DFT results

PBEsol+SOC predicts that Ce2O2Se [P-3m1] has a magnetic moment of 0.38 μ_B/atom.